Ba2 Li3 Sb4 in No. 72 / r2SCAN+rVV10 / formation energy -0.9 eV atom⁻¹
Ca1 Ni1 Sn1 in No. 129 / PBEsol / formation energy -0.5 eV atom⁻¹
NpCoB4 in P4/mmm / r2SCAN / formation energy -0.5 eV atom⁻¹
Cs2 F6 Th1 in No. 44 / HSE06 / formation energy -3.7 eV atom⁻¹
Co2 Fe2 Mn1 O8 Sn1 in No. 12 / r2SCAN+U / formation energy -1.7 eV atom⁻¹
Be3 Mn1 in No. 123 / r2SCAN / formation energy -0.1 eV atom⁻¹
Be1 Cu2 in No. 62, non-spin-polarized / r2SCAN / formation energy -0.1 eV atom⁻¹
Ba1 Mn2 O5 in No. 166 / r2SCAN+U / formation energy -2.3 eV atom⁻¹
β-brass (CuZn) / r2SCAN / formation energy -0.1 eV atom⁻¹; vs experiment: formation enthalpy = -23.45 kJ/mol (β′, 298 K)
Co3 O4 in No. 51 / r2SCAN / formation energy -1.3 eV atom⁻¹; vs experiment: Co3 O4 (Fd-3m): formation enthalpy = -891 kJ/mol
Fr2PdBr4 in P4/mmm / r2SCAN+rVV10 / formation energy -1.3 eV atom⁻¹
As2 Ni1 Zr2 in No. 194 / PBE / formation energy -1.0 eV atom⁻¹
Ba2 F7 Y1 in No. 2 / r2SCAN / formation energy -4.3 eV atom⁻¹
I6 Pb2 Pd1 in No. 14 / r2SCAN+rVV10 / formation energy -0.5 eV atom⁻¹
Ca1 I3 Tl1 in No. 148 / HSEsol / formation energy -1.3 eV atom⁻¹
RbPbF3 in Pna21 / r2SCAN / formation energy -2.7 eV atom⁻¹